Calculated properties

Within LDA, a Hg substitutional on Ga (Hg_Ga) (site 2 of 3) in In5Ga3Se5S3 (P3m1) (16.7% Hg-doped) (remark: doubtful) is found to have a net magnetic moment of the simulation cell (spin only) of 0.002 Bohr magnetons and a largest local magnetic moment (spin contribution) of 0.001 Bohr magnetons.